Simulation summary

SnHfO<sub>4</sub> [P2<sub>1</sub>/c, monoclinic] by GGA-PBE (remark: doubtful: it includes the strain energy of another functional's geometry) => ΔH<sub>f</sub> -2.5 eV atom⁻¹
YGa2Al3N6 [P3m1] by DFT-LDA (remark: doubtful: it includes the strain energy of another functional's geometry) => ΔH<sub>f</sub> -1.3 eV atom⁻¹
ZnLu<sub>2</sub>S<sub>4</sub> [Fd-3m, cubic] by GGA-PBE => ΔH<sub>f</sub> -1.7 eV atom⁻¹
SnGeSe<sub>4</sub> [Cmmm, orthorhombic] by GGA-PBE => ΔH<sub>f</sub> 0.0 eV atom⁻¹